Calculated properties

| Formula | System | Functional | Remark | Initial-state O 1s binding energy relative to the average for oxygen in the defect-free film [eV] | O 1s BE shift (initial state only, same atom, defective minus pristine) [eV] |
|---|---|---|---|---|---|
| a-InGaZnO4 at a low density of 5.53 g/cm³ | O atom (bonded to 2 In and 1 Ga; 3.81 Å from the defect) at interstitial H (charge +1; as a hydroxyl; nearest metals Ga at 2.3 Å, In at 2.8 Å, In at 2.9 Å, In at 3.2 Å and In at 3.3 Å) | r2SCAN | not checked against measurements; a learned potential made the glass; without the cell's charged background, about 0.2 eV higher per unit of positive charge; with the core hole its sign may differ | -0.09 | 0.20 |